Ga2O3 [C2/m], monoclinic β-Ga₂O₃ type, a > c > b, β = 104°, under uniaxial compressive stress along [100] / r2SCAN / bond distance r_Ga–O (bond stretched most by the load, compressive strain 0%): 1.947 Å / bond distance r_Ga–O (bond stretched most by the load, compressive strain 0.8%): 1.950 Å / bond distance r_Ga–O (bond stretched most by the load, compressive strain 2%): 1.955 Å / bond distance r_Ga–O (bond stretched most by the load, compressive strain 4%): 1.967 Å / bond distance r_Ga–O (bond stretched most by the load, compressive strain 6%): 1.983 Å / bond distance r_Ga–O (bond stretched most by the load, compressive strain 8%): 2.002 Å